## Ti₂Nb₂W₂Zn in I4mm
LDA results
calculated density: 10.88 g/cm³
decomposition energy (negative if stable): 25 meV/atom
D(E_F): 0.83 per eV per atom

## NaSiC₂ in F4̄3m
r²SCAN results
calculated density: 2.06 g/cm³
decomposition energy (negative if stable): 628 meV/atom
cohesive energy: 4.77 eV per atom

## Zr₇Hg in Fm3̄m
r²SCAN results
calculated density: 7.68 g/cm³
decomposition energy (negative if stable): 133 meV/atom
cohesive energy: 5.00 eV per atom
D(E_F): 1.76 per eV per atom

## NbWTc₂ in Fm3̄m
r²SCAN results
calculated density: 12.64 g/cm³
decomposition energy (negative if stable): 16 meV/atom
cohesive energy: 6.93 eV per atom
D(E_F): 0.72 per eV per atom

## LiLuMo₃O₈ in P6₃mc
r²SCAN+U results
calculated density: 6.58 g/cm³
decomposition energy (negative if stable): 95 meV/atom

## VCr in Fd3̄m
OFR2 results
calculated density: 7.11 g/cm³
D(E_F): 0.98 per eV per atom

## CoGa₂ in P4/mmm
r²SCAN results
calculated density: 7.51 g/cm³
decomposition energy (negative if stable): -17 meV/atom

## Sc₂WB₆ in Pbam
r²SCAN results
calculated density: 6.39 g/cm³
decomposition energy (negative if stable): 113 meV/atom
cohesive energy: 6.63 eV per atom
D(E_F): 0.08 per eV per atom

## Y₆Zr₃W₃N₁₆ in Pm
r²SCAN results
calculated density: 6.23 g/cm³
cohesive energy: 6.62 eV per atom

## Sc₂Mg₁₄N₃ in P3̄m1
r²SCAN results
calculated density: 2.16 g/cm³
decomposition energy (negative if stable): 25 meV/atom
cohesive energy: 3.00 eV per atom
D(E_F): 0.26 per eV per atom

## ErHg₂In in Fm3̄m
LDA results
calculated density: 13.05 g/cm³
D(E_F): 0.22 per eV per atom

## MgIn6As4Se4 in F-43m
r²SCAN+rVV10 results
calculated density: 5.12 g/cm³
decomposition energy (negative if stable): 66 meV/atom
cohesive energy: 3.27 eV per atom